Simulation summary

r2SCAN-D4/SMD//B3LYP-D4 predicts that the aqueous cleavage of the Si-C bond of Si(CH2SiH3)(OH)2-CH2SiH3 (a cluster model of SiC or SiCO) by water (helped by H2PO4⁻) (3 additional explicit H₂O, etchant at 1 mol L⁻¹, alternative pathway (direct, no adduct) rather than the lowest found) (remark: this method missed its lab check) has a Gibbs energy barrier at 25 °C (largest rise from the reactants or any minimum reached first) of 145.0 kJ/mol. LAK on r2SCAN geometries gives SnO2 (P42/mnm) with Cl on 1.56% of the O sites (8.6×10²⁰ cm⁻³) (periodic array of neutral dopants, at the undoped r2SCAN lattice, site symmetry mm2, no spin-orbit coupling) (remark: not checked against measurements; another form is close in energy, and other methods may prefer it) a number of free electrons per dopant of 1. DD-r2SCAN gives interstitial Ta in beta-Si3N4 (P63/m) (in its lowest form at each charge) (remark: not checked against measurements) a transition level above valence band (+2/+1) of 3.80 eV, a pressure coefficient of the transition level's height above the valence band (+2/+1) of -1 meV/GPa and a pressure coefficient of the transition level's depth below the conduction band (+2/+1) of 15 meV/GPa. r2SCAN with semicore states predicts that an O atom (bonded to 3 In and 1 Ga at 1.91 to 2.40 Å) in a-InGaZnO4 (defect-free quenched configuration #8) (remark: such values missed their lab check; a learned potential made the glass) has a quadrupole coupling C_Q of ¹⁷O of 3.91 MHz.